With r2SCAN-D4/SMD//B3LYP-D4 with no outer waters, we obtain for the aqueous conversion of [Nb(C6H6O7)(OH)3] (distorted octahedral, singlet, ligand bound by 1 alcohol O and 2 carboxyl O, protonated at carboxyl O ×2) to [Nb(C6H6O7)(OH)3(H2O)] (octahedral, singlet, ligand bound by 1 alcohol O and 1 carboxyl O, protonated at carboxyl O ×2) (balanced by liquid water; ligand, in any protonation state: citrate) (remark: not checked against measurements) a ΔG° at 25 °C of 8.5 kJ/mol.

Calculations on the aqueous conversion of [Ta(C4H5NO4)(OH)3] (distorted octahedral, singlet, ligand bound by 1 amine N and 2 carboxyl O) to [Ta(C4H6NO4)(OH)4(H2O)] (octahedral, singlet, ligand bound by 1 carboxyl O, protonated at amine N) (balanced by liquid water; ligand, in any protonation state: L-aspartate) with PBE0-D3(BJ)/SMD//B3LYP-D4 with no outer waters (remark: not checked against measurements) yield a ΔG° at 25 °C of 24.1 kJ/mol.

Calculations on the aqueous conversion of [Cu(C2F3O2)(H2O)5]⁺ (octahedral, doublet, ligand bound by 1 carboxyl O) to [Cu(C2F3O2)(H2O)4]⁺ (square pyramidal, doublet, ligand bound by 1 carboxyl O) (balanced by liquid water; ligand, in any protonation state: trifluoroacetate) with PBE0-D3(BJ)/SMD//B3LYP-D4 with no outer waters (remark: not checked against measurements) yield a ΔG° at 25 °C of -1.7 kJ/mol.

Calculations on the aqueous conversion of [ZnF2(OH)(H2O)]⁻ (tetrahedral, singlet) to [ZnF2(OH)]⁻ (trigonal planar, singlet) (balanced with H2O(l)) with LC-ωPBE-D3(BJ)/SMD//B3LYP-D4 with no outer waters (remark: not checked against measurements) yield a ΔG° at 25 °C of 13.6 kJ/mol.